Simulation summary

Formula; Symmetry; Case; Theory; Remark; Result
anatase (titanium(IV) oxide); -; shear strain of +3% between the [100] and [001] directions; rigid-ion Morse (force field); -; "strain-induced change in total energy 2.384 meV/atom; shear stress 2.231 GPa"
monoclinic AlScIn2N4; Pm, no. 6; biaxial ε_∥ = +1%, (100) plane; PET-OMAD-S (machine-learned potential); -; "strain-induced change in total energy 2.423 meV/atom; mean biaxial stress (tension positive) 2.731 GPa"
InAlSb2; P3m1; -1.5% biaxial strain in the (0001) plane; PET-OMAD-S (machine-learned potential); -; "strain-induced change in total energy 4.191 meV/atom; mean biaxial stress (tension positive) -1.434 GPa"
1T-platinum(IV) selenide; -; uniaxial [1-100] strain of -2.4%; r2SCAN+D3(BJ)-ATM; doubtful: it relaxed to a cell whose proportions differ from the given one's by over 8%; "strain-induced change in total energy 4.605 meV/atom; uniaxial stress (+ tensile, − compressive) -2.843 GPa"
rhombohedral MoReNa2O6; R-3, no. 148; shear strain of +2.4% between the [1-100] and [0001] directions; SevenNet-0 (machine-learned potential); -; "strain-induced change in total energy 0.607 meV/atom; shear stress 0.792 GPa"
tetragonal Sr2AlNbO6 (strontium aluminum niobate); P4/mmm, no. 123; biaxial ε_∥ = -1%, (100) plane; SevenNet-l3i5 (machine-learned potential); -; "strain-induced change in total energy 2.532 meV/atom; mean biaxial stress (tension positive) -3.293 GPa"
tetragonal HfZrO4 (hafnium zirconate); P-4m2, no. 115; biaxial ε_∥ = +3%, (001) plane; PET-OMat-S+D3(BJ) (machine-learned potential); -; "strain-induced change in total energy 33.85 meV/atom; mean biaxial stress (tension positive) 15.38 GPa"
ZrSiO4; F-43m; -0.5% biaxial strain in the (110) plane; rigid-ion Morse (force field); -; "strain-induced change in total energy 0.415 meV/atom; mean biaxial stress (tension positive) -0.543 GPa"
marcasite ferrous disulfide; -; uniaxial [001] strain of +1.6%; PET-MAD-S 1.6+D3(BJ) (machine-learned potential); -; "strain-induced change in total energy 2.933 meV/atom; uniaxial stress (+ tensile, − compressive) 4.358 GPa"
trigonal Cd2AsCl; P3m1, no. 156; biaxial ε_∥ = -2.4%, (0001) plane; PBE; doubtful; strain-induced change in total energy 9.459 meV/atom
monoclinic ZnSnO3 (zinc tin trioxide); C2/m, no. 12; uniaxial [001] strain of -3%; PW91; -; "strain-induced change in total energy 3.201 meV/atom; uniaxial stress (+ tensile, − compressive) -2.584 GPa"
tetragonal CdPbGeS4; I-4, no. 82; biaxial ε_∥ = -1.2%, (001) plane; PET-OMat-S (machine-learned potential); -; "strain-induced change in total energy 0.610 meV/atom; mean biaxial stress (tension positive) -0.266 GPa"
orthorhombic Zn2BaAs2; Pnma, no. 62; uniaxial [100] strain of +3%; LDA; -; "strain-induced change in total energy 3.190 meV/atom; uniaxial stress (+ tensile, − compressive) 1.866 GPa"
corundum-type In2O3; R-3c; +3% shear strain between [1-100] and [0001]; PBEsol; -; "strain-induced change in total energy 2.136 meV/atom; shear stress 1.786 GPa"
hexagonal SiGe; P63mc, no. 186; shear strain of +3% between the [11-20] and [1-100] directions; PBE; -; "strain-induced change in total energy 3.577 meV/atom; shear stress 1.620 GPa"
cubic LaCeMg2; Fm-3m, no. 225; biaxial ε_∥ = +0.5%, (001) plane; PET-OMat-S (machine-learned potential); -; "strain-induced change in total energy 0.109 meV/atom; mean biaxial stress (tension positive) 0.121 GPa"